DFT results

## MnCuGa [P-62m], (10-10) surface, 8.1 Å film
DFT-HSE06 results
net magnetic moment: 1.4 μB per atom